Computed values

Compound; Symmetry; Theory; Remark; Magnetization M [μB per atom]
BaFe2P2; I4/mmm; r2SCAN; -; 0.0
rocksalt holmium monoselenide; No. 225; r2SCAN+rVV10; 4f moments left out; 0.0
Zn3(BO3)2; C2/c; r2SCAN; -; 0.0
tetragonal Ag2HgS4Si; No. 121; r2SCAN; -; 0.0
CaSbS2Br; C2/m; r2SCAN+rVV10; -; 0.0
Na4OCl2; I4/mmm; r2SCAN; -; 0.0
rocksalt scandium monoantimonide; -; rev-vdW-DF2; -; 0.0
trigonal Ba2BrH3; No. 164; r2SCAN; -; 0.0
tetragonal AlCdGaTe4; No. 82; r2SCAN; -; 0.0
NaMgAs; F-43m; r2SCAN; -; 0.0
orthorhombic SiY3; No. 62; r2SCAN; the magnetic order is undecided; 0.3
tetragonal GaMn2Sn; No. 107; r2SCAN; -; 0.0